Computed values

An O atom (neighbours Zn at 1.93 Å (which has 3 O), Zn at 1.95 Å (4 O), Zn at 2.00 Å (4 O), Zn at 2.00 Å (5 O); 2.51 Å from the defect) at interstitial H (charge 0; as H on metal; nearest metals Zn at 1.7 Å, Zn at 1.7 Å, Ga at 2.8 Å, Zn at 2.8 Å and Zn at 3.1 Å) in In-Ga-Zn oxide (amorphous, 1:3:6 metal atomic ratio) was studied in HSE06 on r2SCAN geometries (remark: a learned potential made the glass; the structure isn't a minimum in HSE06; this form is never the stable one in HSE06), where its s-orbital spin population in the atom's PAW sphere equals 0.004 electrons and its p contribution to the atom's net spin in its projector augmented-wave (PAW) sphere equals 0.095 electrons. Within transition-state theory on r2SCAN+rVV10, the reaction O-H* + MoO2Cl2 → O-MoO2Cl* + HCl at a full inhibitor layer of butylphosphonic acid (bound by BuPO3H2 + OH* → PC4H10O3* + H2O; 3.4 per nm²), less one molecule per cell, on a-SiO2 with a surface OH coverage of 4.1 per nm² (1.45 nm² cell, gas at 10 Pa) (remark: not checked against measurements; an unconfirmed saddle; one patch of a glass that a learned potential made; the separated products may be too high; the slab has a lower form; with estimated vibrations) is found to have a log₁₀ of the net reaction rate per surface site (s⁻¹) at 250 °C, side reactions ignored of 0.5, a log₁₀ of the net reaction rate per surface site (s⁻¹) at 400 °C, side reactions ignored of 0.4 and a log₁₀ of the net reaction rate per surface site (s⁻¹) at 550 °C, side reactions ignored of 0.3. Within PBEsol on r2SCAN+rVV10 geometries, rutile TiO2 with 2 Ti replaced by In and 1 oxygen vacancy in a supercell of 8 formula units (lowest arrangement found, stress-free, space group Imm2, the ideal rutile cell's axes a ≤ b) (remark: not checked against measurements) is found to have a mean O Born charge Z* parallel to a of -2.61 e, an avg. O Born effective charge (BEC, bb component) of -2.61 e and an average c-axis Born charge of oxygen of -2.94 e. Within ωB97M-V/C-PCM//B3LYP-D4, the bond-cleaving attack of HF, accompanied by HCl, on the Si–N bond of the Si3N4 cluster model Si(OH)3-NH2 in water (3 further explicit waters, etchant at 1 mol/L, its parts already together, associative path) (remark: this method missed its lab check; the change with temperature is unreliable; ωB97M-V's Si-N barriers are far below those from measured etch rates) is found to have a log10 of the pseudo-first-order Eyring rate constant per bond in s⁻¹ at 80 °C and 1 mol/L preassociated etchant of 10.0. A Ni-on-In substitution in bixbyite In2O3 (Ia-3) (on the In site with 6 O neighbours at a mean 2.18 Å, net spin 0 μB at charge +1 and 1 μB at charge 0) was studied in r²SCAN (remark: such barriers missed their lab check, and real ones can be far lower), where its E_b,n (classical, CC diagram, q = +1 before capture) equals 0.01 eV and its ΔE_b for e⁻ capture (Marcus), initial charge state +1 equals 0.01 eV. one Ga atom on a perfect, vacancy-free 1H-MoSe2 ML sheet (freestanding) was studied in RPBE on r2SCAN+rVV10 geometries (remark: the same calculation in r2SCAN+rVV10 missed its lab check), where its binding energy at the most stable site, relative to the free atom (positive = bound) equals 0.58 eV and its transition-state energy relative to the isolated atom, for passage through the sheet equals 2.95 eV. the gas-phase protolysis Ru(C2H5)Cp(CO)2 + N2H4 → Ru(NH2NH)Cp(CO)2 + C2H6 was studied in ωB97M-V//ωB97X-D3(BJ) (remark: this method missed its lab check on activation energies), where its Δ‡H at 298 K (singlet PES, referenced to separated reactants) equals 222.2 kJ mol⁻¹. Ga on Si's site next to Zn on Si's site in diamond cubic Si (Fd-3m) (charge -1, atom: Ga with 3 Si at 2.37 Å and 1 Zn at 2.88 Å, part of the defect) was studied in r2SCAN ΔSCF (remark: such values missed their lab check, which had only other elements; one k-point can split like atoms by about 0.3 eV; less sure, as charge may have moved towards the hole), where its Ga 2p core-level binding energy shift relative to substitutional Ga on the Si site in charge state -1 equals 0.73 eV and its final-state contribution to the Ga 2p core-level shift relative to Ga on the Si site in charge state -1 equals -0.05 eV. Within harmonic transition-state theory on rev-vdW-DF2, CCHCHCC(ads) → CCHCHC(ads) + C(ads) on Ir(211) (remark: this method missed its lab check on barriers; the barrier may be too low, as DFT didn't follow the whole path) is found to have a 200 °C forward rate constant, log10(k/s⁻¹) of 0.4, a 300 °C forward rate constant, log10(k/s⁻¹) of 2.7, a 400 °C forward rate constant, log10(k/s⁻¹) of 4.4 and a log10 of the backward rate constant in site⁻¹ s⁻¹ at 300 °C and unit coverages of 1.9. Within r2SCAN+rVV10//rev-vdW-DF2, the reaction Ru(CO)5(g) + 5/2 O2(g) → Ru(s) + 5 CO2(g) (remark: this method missed its lab check, putting depositions too far uphill) is found to have an electronic contribution to the reaction energy of -12.52 eV, a Gibbs reaction energy at 200 °C, all gases at 1 bar each of -12.87 eV, a Gibbs reaction energy at 300 °C, all gases at 1 bar each of -12.97 eV and a Gibbs reaction energy at 400 °C, all gases at 1 bar each of -13.07 eV. wurtzite AlN with Ca on 25% of the cation sites and Ta on 12.5% of the cation sites (stress-free, one quasi-random Al30Ca12Ta6N48 cell) was studied in HSE06, where its static k value perpendicular to the c-axis at fixed strain equals 10.87 and its ε_zz (static, z ∥ c) at constant strain equals 13.26. Pt(CH3)2* ⟶ Pt(CH2)(CH3)* + H* at the Si-terminated (011) facet of PtSi (lattice constants b < a < c) was studied in harmonic transition-state theory on RPBE//rev-vdW-DF2 (remark: a pose with a barely broken bond is lower), where its 200 °C forward rate constant, log10(k/s⁻¹) equals -6.8, its 300 °C forward rate constant, log10(k/s⁻¹) equals -3.5 and its 400 °C forward rate constant, log10(k/s⁻¹) equals -1.1. Within r²SCAN, a Si dangling bond (backed by three Si, a model of the Pb1 centre) near the interface of Si4O5N2/Si(001) (1.0 Å into the Si from interface 2, total charge 0, reaction: Si-H + H′2 → Si-H′ + HH′) (remark: one path at one site in one model; an end point may not be fully relaxed; the same calculation in HSE06 missed its lab check) is found to have a relative energy of the initial configuration (zero: neutral passivated defect alone + gaseous H2) of 0.44 eV, a ΔE_TS relative to a lone neutral passivated DB and H2 gas of 3.66 eV and a product-state energy referenced to the isolated neutral passivated defect and gaseous H2 of 0.44 eV. Within HSE06 on r2SCAN geometries, a Ga atom (bonded to 5 O; 3.54 Å from the defect) at interstitial H (charge -1; as H on metal; nearest metals Ga at 1.6 Å, In at 2.2 Å, Zn at 2.5 Å, In at 3.4 Å and Ga at 3.5 Å) in amorphous In-Ga-Zn oxide (In:Ga:Zn = 1:1:4) (remark: such values missed their lab check; a learned potential made the glass; usually not the lowest form at this charge; includes a lasting rearrangement of the glass) is found to have a quadrupole interaction constant C_Q of the ⁷¹Ga nucleus of 15.8 MHz. A Zn atom (bonded to 4 O; 2.69 Å from the defect) at an O vacancy holding one H (charge -1; as H on metal; the missing O was bonded to 2 In and 1 Ga; nearest metals Ga at 1.8 Å, In at 2.2 Å, Zn at 2.7 Å, Ga at 3.0 Å and In at 3.2 Å) in amorphous InGaZnO4 of low density (4.75 g/cm³) was studied in r²SCAN (remark: not checked against measurements; a learned potential made the glass; it may ionize in a larger cell; metals trap two of the electrons, and in HSE06 such forms are almost never as stable as charge +1; without the cell's charged background, about 0.2 eV higher per unit of positive charge; with the core hole its sign may differ), where its Zn 1s binding energy shift in the initial-state approximation, relative to the Zn mean in the pristine film equals -0.45 eV and its initial-state Zn 1s core-level binding energy shift relative to the same atom in the defect-free structure equals 0.19 eV. SiC (polytype 3C, space group F-43m, dopant N, Si-site dopant occupancy 6.25%, concentration 3.0×10²¹ cm⁻³) (periodic array of neutral dopants, at the undoped r2SCAN lattice, site symmetry 3m, no spin-orbit coupling) was studied in TASK on r2SCAN geometries (remark: not checked against measurements; the valence band edge is ill-defined), where its calculated mean height above the valence band edge of the majority-spin impurity band in the forbidden gap equals 1.14 eV, its calculated E_min − E_VBM for the majority-spin impurity band in the gap equals 0.74 eV, its calculated upper edge of the majority-spin impurity band in the gap, measured from the valence band maximum equals 1.41 eV, its fractional occupation of the majority-spin impurity band in the band gap equals 100 %, its N contribution to the majority-spin impurity band in the band gap equals 34 % and its contribution from the neighbours of N to the impurity band in the band gap (majority spin) equals 34 %.